Computed values

We ran HSE on C on O's site next to Ge on Al's site in α-Al2O3 (space group R-3c) (charge +1, spin 1, about C1 symmetry) and found that its net spin on all the Al atoms is 0.16 electrons, its net spin on all the C atoms is 1.44 electrons, its net spin on all the Ge atoms is 0.01 electrons and its net spin on all the O atoms is 0.39 electrons.